InRhRuTi (space group P4/nmm, No. 129)
functional: DFT (r2SCAN)
ρ: 9.90 g/cm³
decomposition energy ΔE$_{d}$ (compound minus competing phases): -2 meV/atom
cohesion energy: 5.38 eV atom⁻¹
total DOS at the Fermi energy: 0.14 per eV per atom

ZnWN2 (space group P63/mmc), temperature: 300
functional: Boltzmann equation in PET-MAD, on a structure that the potential relaxed and DFT didn't
directionally averaged lattice contribution to the thermal conductivity at 300 K (MLFF + BTE): 27.16 W/m-K
lattice thermal conductivity along the most conductive direction at 300 K from the Boltzmann transport equation with a machine-learned potential: 36.07 W/m-K
smallest eigenvalue of κ$_{lat}$ (ML potential, phonon BTE, T = 300 K): 9.34 W/m-K
anisotropy factor κ$_{lat}$(max)/κ$_{lat}$(min) at T = 300 K from the BTE with MLIP force constants: 3.86
average lattice thermal conductivity without isotope scattering at 300 K from the Boltzmann transport equation with a machine-learned interatomic potential: 30.78 W/m-K
mean relative phonon linewidth at 300 K (BTE, machine-learning potential): 0.8 %